Computed values

Compound, Symmetry, System, expt., Method, Remark, Result
Sr5Ge2N6, C2/c, -, -, r²SCAN+rVV10, -, depth of the hole polaron level 0.73 eV; self-trapping energy for holes 0.19 eV
Al4 Tm3, "Immm, no. 71", -, -, r²SCAN, 4f moments left out; the magnetic order is undecided, magnetic moment 0.13 Bohr magnetons per atom
B1 Ga1 Nb4(1 0 0) surface, "P4/mcc, no. 124", -, -, r²SCAN, -, surface energy per unit area 2.46 J/m^2
Bi1 O5 Ru1, "P1, no. 1", -, -, r²SCAN+rVV10, -, shear modulus 14 GPa; Young's modulus 35 GPa
Cu2 Hg1 Se2 Si1 Te2(0 1 1) surface, "P1, no. 1", -, -, r²SCAN, -, surface energy per unit area 0.31 J/m^2
Ba6 H1 O1 Rb2 Sb5, "I4/mcm, no. 140", -, -, HSE06 with spin-orbit coupling, -, offset of the lowest direct bandgap above the fundamental bandgap (HSE06 hybrid functional with spin–orbit interaction) 0.14 eV; decrease in the HSE06 bandgap on including SOC 0.05 eV
germanium difluoride, "P2_12_12_1, no. 19", no spin, "GeF2 (P212121): formation enthalpy = -157.35 kcal/mol, or -2.2745 eV/atom (298 K)", r²SCAN, -, E_form -2.18 eV atom⁻¹
Al1 Se3 Y1, "P2_1/c, no. 14", -, -, HSE, -, theoretical electronic band gap 2.61 eV
F48 P16 Pd3 Zn1, "F-43m, no. 216", -, -, HSE, -, theoretical electronic band gap 0.00 eV
Au1 Hf8 O48 Ti15, "Cm, no. 8", -, -, r²SCAN, -, shear modulus 71 GPa; Young's modulus 188 GPa
Ba2 S8 Sn3, "C2/m, no. 12", -, -, HSE, -, E_form -1.01 eV atom⁻¹
Lu4 S3 Si1, "I4/mmm, no. 139", -, -, GGA-PBEsol, -, V/N 19.6 Å³ per atom
rock-salt lead polonide(3 1 1) surface, -, -, -, r²SCAN+rVV10, -, surface energy per unit area 0.44 J/m^2
Al2 B1 Fe2 La1, "P4/mmm, no. 123", -, -, r²SCAN, -, ρ_calc 5.49 g cm⁻³; energy above the lowest-energy combination of other phases 111 meV/atom; E_coh per atom 4.73 eV atom⁻¹; electronic DOS g(EF) 0.37 per eV per atom
Ag2 Ge1 Mg1 Se4, "I-4, no. 82", point defect Bi(Ge), -, "r²SCAN+rVV10, against HSE06's band edges", -, donor transition level below the conduction band minimum 1.17 eV; acceptor energy level EA measured from the top of the valence band 1.00 eV; distance of the deepest charge transition level from the closer band edge 0.58 eV
Cd2 Rh1 Tb1, "Cmcm, no. 63", -, -, r²SCAN+rVV10, 4f moments left out, magnetic moment 0.00 Bohr magnetons per atom